| Crystal | Symmetry | System | observed | Method | Remark | Result |
|---|---|---|---|---|---|---|
| AuAgGe4P4 | P2/c | - | - | PET-OMAD-S (machine-learned potential) | - | cell volume per atom 19 Å³ per atom |
| CaMg2S3 | Immm | neutral V(Mg) center, 30-atom simulation cell | - | HSE06 | doubtful: the moment doesn't fit the electron count, so bands are partly filled on this k-mesh | calculated largest spacing between adjacent energy levels near the Fermi level 3.834 eV; calculated energy gap between occupied and unoccupied states 0.000 eV; total magnetization of the cell 1.749 μ_B; largest local magnetic moment (spin contribution) 0.266 μ_B |
| CoCuO3 | R-3 | - | - | PBEsol | - | formation energy per atom -0.9 eV per atom |
| SnSe3 | P21/m | (100) surface, 5.6 Å film | - | PET-MAD-S 1.6 (machine-learned potential) | - | surface energy γ 0.1 J m⁻² |
| In2ZrCl6(001) | C2/m | 22.9 Å thick layer | - | PBEsol | - | mean nearest-neighbour distance 2.593 Å; minimum interatomic distance 2.445 Å |
| Mg2HfGa5(100) | I4/mmm | 10.0 Å thick layer | - | r2SCAN | - | work function Φ 4.0 eV |
| Sc2PdCu2 | - | (110) film, about 12 Å thick (on the ordered crystal's own axes), with Ag for the outermost Cu | - | HSE06 | - | electronic DOS in a window of about ±0.2 eV centered on the Fermi energy 0.449 states/eV per atom |
| MgZnScAs2 | P3m1 | - | - | PBEsol | - | cell volume per atom 19 Å³ per atom |
| Ge8SSe7 | Cm | neutral Ge-on-Se antisite (site 3 of 5), 32-atom cell, from the pure elements | - | r2SCAN+rVV10 | - | energy of formation 2.2 eV |
| CuGaSTe | Cc | (010) surface, 12.0 Å film | - | HSE06 | - | ionization energy 5.7 eV |
| Al5PAsSb3(010) | Imm2 | 6.3 Å thick layer | - | r2SCAN | - | surface energy γ 0.8 J m⁻² |
| Sc2GaSn3(101) | I4_1/amd | 8.2 Å thick layer | - | LDA | - | electronic DOS in a window of about ±0.2 eV centered on the Fermi energy 0.660 states/eV per atom |
| HfMoN(101) | P4/nmm | 8.8 Å thick layer | - | HSE06 | - | electronic DOS in a window of about ±0.2 eV centered on the Fermi energy 0.439 states/eV per atom |
| CdTe | - | Ge(Cd) center, 1 out of 16 | undoped CdTe (F-43m): band gap = 1.44 eV (298 K) | vdW-DF-C09 | - | calculated largest spacing between adjacent energy levels near the Fermi level 0.665 eV; calculated energy gap between occupied and unoccupied states 0.665 eV |
| Ta3Mo2Fe | P4/mmm | (110) surface, 6.7 Å film | - | HSE06 | doubtful | largest local magnetic moment (spin contribution) 2.881 μ_B |
| MgBi2O6 | P42/mnm | - | band gap = 1.61 eV (trirutile) | LDA | - | calculated largest spacing between adjacent energy levels near the Fermi level 1.863 eV |
| Mg6Sb2N | Fm-3m | - | - | PET-MAD-S 1.6 (machine-learned potential) | - | cell volume per atom 19 Å³ per atom |
| MgHgZn2Te4 | I-4 | Ga(Zn) center (site 1 of 2), 1 out of 8 | - | DSH | - | calculated largest spacing between adjacent energy levels near the Fermi level 1.278 eV; largest local magnetic moment (spin contribution) 0.102 μ_B |
| CuGePS | R3m | - | - | r2SCAN | - | cell volume per atom 19 Å³ per atom |
| CdZnGe2O6 | C2/c | (001) surface, 10.6 Å film | - | BEEF-vdW | - | ionization energy 7.1 eV |
| AgCu2Al | Pmmn | - | - | PBEsol | - | formation energy per atom -0.1 eV per atom |
| Ta4Pt4Al3In | P-43m | - | - | r2SCAN+SOC | - | cell volume per atom 19 Å³ per atom |
| Ga6PSb5 | P3m1 | neutral Sb(i) center, vs. pure elements, 36 atoms/cell | - | AM05 | doubtful: it includes the strain energy of another functional's geometry | energy of formation 1.7 eV |
| Ta6AuSb | P-4m2 | - | - | SevenNet-l3i5 (machine-learned potential) | - | Hill shear modulus 52.20 GPa; Hill-averaged Young's modulus 143.4 GPa; C11 305.9 GPa; C12 131.3 GPa; C13 130.4 GPa; C33 310.4 GPa |
| Au5Sn | R32 | - | - | r2SCAN+SOC | - | electronic DOS in a window of about ±0.4 eV centered on the Fermi energy 0.274 states/eV per atom |
| Ga4Al4Te3Se5 | P3m1 | Sb(Se) center (site 2 of 5), 1 out of 20 | - | r2SCAN+D4 | doubtful: it includes the strain energy of another functional's geometry | substitutional energy 2.4 eV |
| Na2PbMnCl6 | R3 | S(Cl) center (site 1 of 2), 1 out of 24 | - | PBEsol | - | substitutional energy 2.0 eV |
| Sc5Si2Bi | Fmmm | Sb(Si) center, 1 out of 8 | - | mBEEF | - | electronic DOS in a window of about ±0.4 eV centered on the Fermi energy 1.033 states/eV per atom |
| LiCaN | P4_2/mmc | neutral H(i) center, vs. pure elements, 24 atoms/cell | - | r2SCAN | - | energy of formation 0.7 eV |
| Li2MgZrS4 | P2/m | - | - | PET-MAD-S 1.6 (machine-learned potential) | - | K0 55 GPa |
| Ti2NbSn | P4/mmm | Hf(Ti) center, 1 out of 16 | - | PET-OMat-S (machine-learned potential) | - | substitutional energy 0.3 eV |
| SiO2 | P6322 | Mg substituting for Si, 25% Mg | undoped SiO2 (phase not stated): band gap = 8.8 eV (approximate value) | r2SCAN+D3(BJ) | - | calculated largest spacing between adjacent energy levels near the Fermi level 5.291 eV; calculated energy gap between occupied and unoccupied states 0.000 eV |